PBEsol gives the (0001) facet of B₆C₃NbTh₂ [No. 191] a work function of 3.01 eV. r2SCAN predicts that LiRbS [No. 129] has an energy to give off solid S of 3.81 eV per S atom and a mass that the first step gives off as S of 12.9 %.